Computed values

hydroxylated m-HfO₂(001) slab with 7.6 bridge-bonded OH per nm² of surface, surface O atom (bonded to H and 2 Hf, and to Zr of the adsorbate; level with the adsorbate-free surface's top heavy atom) beside the adsorbed product of the step O-H* + ZrCp(NMe2)3 → O-Zr(C5H5)(NMe2)2* + HNMe2, 0.95 nm⁻² coverage by r²SCAN on r²SCAN+rVV10 geometries (remark: the product may have lower forms) => Bader charge on O in the ground state -1.33 e, atoms-in-molecules (AIM) charge on O with the core vacancy present and its charge counted -0.86 e
clean (1̄11)-oriented monoclinic ZrO₂ surface, surface O atom (bonded to 3 Zr, and to Zn of the adsorbate; 0.3 Å below the adsorbate-free surface's top heavy atom) beside the adsorbed product of the step ZnEt* → Zn* + Et* (earlier: ZnEt2 dissociates at its bond to Et), 0.75 nm⁻² coverage by r²SCAN on r²SCAN+rVV10 geometries (remark: the product may have lower forms) => Bader charge on O in the ground state -1.36 e, atoms-in-molecules (AIM) charge on O with the core vacancy present and its charge counted -0.84 e
(0001)-oriented α-Al₂O₃ with its surface hydroxylated to 15.3 bridging OH per nm², O atom (in CH3AlClO3; bonded to 2 O; accepting an H bond from O) of the adsorbed product of the step O-AlMeCl* + O3 → O-AlCl(OOOMe)* (earlier: AlMe2Cl monomer binds at O-H and loses Me as CH4), 0.73 nm⁻² coverage by r²SCAN on r²SCAN+rVV10 geometries (remark: the product may have lower forms; less sure, as electrons probably drifted into a level that the hole pulls down) => atoms-in-molecules (AIM) charge on O with the core vacancy present and its charge counted -0.03 e, screening electrons gained by the adsorbate with the core hole (Bader count, which overstates charge transfer) 0.17